rhombohedral TaSeS [#160], R3m site ordering, fraction of unlike pairs = 40% by MACE-MPA-0 (machine-learned potential) (remark: doubtful: it includes the strain energy of another functional's geometry) -> energy relative to the R3m order with 15% unlike pairs -10.55 meV/atom